Boltzmann equation in PET-OMat, on a structure that the potential relaxed and DFT didn't gives ordered Rb<sub>0.5</sub>K<sub>0.5</sub>GdS<sub>2</sub> (No. 166) (temperature: 300) a wave-like tunneling fraction of κ<sub>L</sub> at room temperature from the Boltzmann transport equation with a machine learning potential of 3.39 %, a relative weight of the four-phonon channel in the scattering of phonons that carry heat, from MLIP-based Boltzmann transport at room temperature of 10.0 %, a phonon mean free path at 50% cumulative lattice thermal conductivity at room temperature (BTE, machine-learning potential) of 17.7 nm, a lattice thermal conductivity κ<sub>a</sub> at room temperature (Boltzmann transport, ML potential) of 3.53 W/m-K, a MLIP-BTE κ<sub>l</sub> ∥ b at room temperature of 3.53 W/m-K and a c-axis lattice thermal conductivity at room temperature from the Boltzmann transport equation with a machine-learned potential of 1.36 W/m-K.
r2SCAN gives Mg2SeS (R-3m) a largest principal value of the r2SCAN BTE lattice thermal conductivity tensor at room temperature of 5.40 W/m-K.
r²SCAN with the gap of HSE06, with independent particles gives BiSrO<sub>2</sub>Br (No. 62) a k<sub>film</sub>(193 nm) of 1.30 and a 193 nm refractive index (RI) of the film of 2.56.
r²SCAN+D4 gives GeTe2 (P-3m1) a crystallographic density D<sub>x</sub> of 6.67 g/cc, a ΔE vs. competing phases of 107 meV atom⁻¹ and an electronic density of states at the Fermi level N(E<sub>F</sub>) of 0.50 per eV per atom.
r²SCAN+rVV10 gives IrLi<sub>2</sub>Sb (No. 216) a crystallographic density D<sub>x</sub> of 9.15 g/cc, a ΔE vs. competing phases of 83 meV atom⁻¹, a cohesive energy per atom of 3.87 eV/atom and an electronic density of states at the Fermi level N(E<sub>F</sub>) of 0.43 per eV per atom.
r²SCAN+rVV10 predicts that CuSbS<sub>2</sub> (No. 15) has a calculated minimum direct band gap of 1.26 eV. Measurements on CuSbS2 (phase not stated) find a smallest direct gap of 1.69 eV (4 K, optical absorption).
r²SCAN+rVV10 gives BiTl (No. 11) a volume per atom of 31.4 A^3/atom.
r2SCAN gives ZnPt<sub>5</sub>As (No. 123) a resistivity–MFP product of 15.0 10⁻¹⁶ Ω m², a resistivity times electron mean free path along the axis where the product is smallest of 14.8 10⁻¹⁶ Ω m², a ρλ along the worst axis of 15.4 10⁻¹⁶ Ω m² and a degree of current spin polarization (negative when minority-spin dominated) of 0.00 %.